{"formula": "SrGa2As2", "sg": "P6_3/mmc", "xc": "PBEsol", "enthalpy of formation [eV per atom]": -0.6}
{"formula": "Hf2TaVCr8", "sg": "P-4m2", "xc": "HSE06", "enthalpy of formation [eV per atom]": 0.7}
{"formula": "Cd3MnTe4", "sg": "R3m", "xc": "SevenNet-l3i5 (machine-learned potential)", "enthalpy of formation [eV per atom]": -0.4}
{"formula": "Y2WMoSi2C", "sg": "Cm", "xc": "SOGGA", "remark": "doubtful: it includes the strain energy of another functional's geometry", "enthalpy of formation [eV per atom]": -0.6}
{"formula": "AuS", "sg": "Fm-3m", "xc": "LDA", "enthalpy of formation [eV per atom]": 0.0}
{"formula": "Mg4GeTeSe4", "sg": "I4/m", "xc": "r2SCAN", "enthalpy of formation [eV per atom]": -1.1}
{"formula": "SrSi4O9", "sg": "C2", "xc": "r2SCAN", "enthalpy of formation [eV per atom]": -3.1}
{"formula": "TiCoPtAl", "sg": "F-43m", "xc": "r²SCAN-L", "enthalpy of formation [eV per atom]": -0.8}
{"formula": "RbNaPo", "sg": "P4/nmm", "xc": "r2SCAN", "enthalpy of formation [eV per atom]": -1.1}
{"formula": "LiYbMn2P2", "sg": "P-3m1", "xc": "PET-OMat-S (machine-learned potential)", "remark": "not the ground state", "enthalpy of formation [eV per atom]": -0.8}
{"formula": "CdMgO2", "sg": "I-42d", "xc": "SevenNet-0 (machine-learned potential)", "enthalpy of formation [eV per atom]": -1.8}
{"formula": "KInBr3", "sg": "R3", "xc": "WC", "enthalpy of formation [eV per atom]": -1.4}
{"formula": "TaPt2Ni", "sg": "I4/mmm", "xc": "SCAN", "remark": "doubtful: it includes the strain energy of another functional's geometry", "enthalpy of formation [eV per atom]": -0.8}
{"formula": "In6AlGaAs8", "sg": "Amm2", "xc": "PBEsol", "enthalpy of formation [eV per atom]": -0.2}
{"formula": "MgAgCl3", "sg": "R-3", "xc": "PBEsol", "enthalpy of formation [eV per atom]": -1.3}
{"formula": "BaPtGe3", "sg": "I4mm", "xc": "PBEsol", "enthalpy of formation [eV per atom]": -0.7}
{"formula": "Ag2SiTe3", "sg": "Imm2", "xc": "MS-B86bl", "enthalpy of formation [eV per atom]": 0.0}
{"formula": "SbAlO3", "sg": "Cm", "xc": "HSE06", "enthalpy of formation [eV per atom]": -2.1}
{"formula": "Ag2Ga2STe3", "sg": "P1", "case": "P1 ordering, 58% unlike pairs", "xc": "PET-OMAD-S (machine-learned potential)", "enthalpy of formation [eV per atom]": -0.2}
{"formula": "MoRu5", "sg": "Cmmm", "xc": "HSE06", "enthalpy of formation [eV per atom]": 0.1}
{"formula": "HfMo2O8", "sg": "P-3m1", "xc": "r²SCAN+D3(BJ)", "enthalpy of formation [eV per atom]": -2.5}
{"formula": "Hg3SeTe2", "sg": "C2", "xc": "r2SCAN", "enthalpy of formation [eV per atom]": -0.2}
{"formula": "MnPd2In", "sg": "I4/mmm", "xc": "LDA", "enthalpy of formation [eV per atom]": -0.3}
{"formula": "TlMgBiI6", "sg": "P312", "xc": "PBEsol", "enthalpy of formation [eV per atom]": -0.9}
{"formula": "In2Al6N5As3", "sg": "P3m1", "xc": "rSCAN", "remark": "doubtful: it includes the strain energy of another functional's geometry", "enthalpy of formation [eV per atom]": -0.7}
{"formula": "Ta6V2Pt", "sg": "Immm", "xc": "PET-OMAD-S (machine-learned potential)", "enthalpy of formation [eV per atom]": -0.2}
{"formula": "Fe2AuNi4", "sg": "Imm2", "xc": "PBEsol", "enthalpy of formation [eV per atom]": 0.0}
{"formula": "In2AgAu3Sn3", "sg": "P3m1", "xc": "vdW-DF2", "remark": "doubtful: it includes the strain energy of another functional's geometry", "enthalpy of formation [eV per atom]": 0.0}
{"formula": "Al2In2NPAs2", "sg": "Amm2", "xc": "r2SCAN", "enthalpy of formation [eV per atom]": -0.4}
{"formula": "PtSnMoS6", "sg": "P3m1", "xc": "LDA", "remark": "doubtful: it includes the strain energy of another functional's geometry", "enthalpy of formation [eV per atom]": -0.5}
{"formula": "CdZr3C2", "sg": "P6_3/mmc", "xc": "PBEsol", "enthalpy of formation [eV per atom]": -0.8}
{"formula": "Cs3Na3As2", "sg": "P3m1", "xc": "MACE-MPA-0 (machine-learned potential)", "enthalpy of formation [eV per atom]": -0.3}